DFT results

## Cs3AsS4 in I-43m
r2SCAN+rVV10 results
average volume per atom: 35.3 Å3/atom

## CsCdNpSe3 in Cmcm
r2SCAN+rVV10 shifted to the HSE06 gap results
refractive index along the a axis at 589 nm: 3.03
refractive index for 589 nm light polarised parallel to the b-axis: 2.31
RI at 589 nm (along c): 2.57

## C6H16F4N2Si in P21, No. 4
r2SCAN+rVV10 results
VB1–VB2 splitting: 0.00 eV

## MgCrSF5 in P-1, No. 2
r2SCAN+U results
elastic stiffness C45: 0.1 GPa
elastic stiffness C46: -0.8 GPa
elastic stiffness C56: 8.2 GPa

## Ag3In in I4/mmm, No. 139
r2SCAN results
reflectance at 450 nm: 70 %
reflectance at 550 nm: 78 %
reflectance at 633 nm: 82 %
reflectance at 650 nm: 83 %

## Hf3FeCo8 in R3m, No. 160
r2SCAN results
electric field gradient V_zz at Fe: -1.56 ×10²¹ V/m²
electric field gradient asymmetry η at the iron nucleus: 0.00

## Sr2HfZrAs4 in P2/m
r2SCAN results
remark: metallic, and in good metals electrons carry most of the heat
bulk/shear modulus ratio: 1.49
longitudinal elastic wave velocity (v_l): 4.73 km s⁻¹
speed of sound (transverse waves): 2.81 km s⁻¹
mean sound velocity v_m: 3.12 km s⁻¹
Debye temp.: 318 K
minimum lattice thermal conductivity: 0.68 W m⁻¹ K⁻¹

## RaPbCl4 in P4/mmm
r2SCAN+rVV10 results
effective mass of electrons: 0.46 m₀

## Ag3Mn3VS8 in R-3m, No. 166
r2SCAN results
average volume per atom: 18.2 Å3/atom

## Mg2FeO3 in Cm, No. 8
r2SCAN+U shifted to the HSE06 gap results
direct optical absorption onset E_onset at 1 μm⁻¹: 3.78 eV
calculated energy difference ΔE (absorption onset minus band gap): 0.41 eV
direct optical absorption onset E_onset at 10 μm⁻¹: 3.83 eV
α at 589 nm (direct transitions only): 0.00 per μm
ideal solar conversion efficiency of a 0.5 micron thick PV cell without phonon-assisted absorption: 0.4 %

## NiNb2O6 (nickel niobate) in P321, No. 150
r2SCAN+U results
average partial charge on nickel by Bader partitioning: 1.38 e
average partial charge on niobium by Bader partitioning: 2.88 e
average partial charge on oxygen by Bader partitioning: -1.19 e

## BaScBi in I4/mmm, No. 139
HSE06 results
calculated electronic band gap: 0.00 eV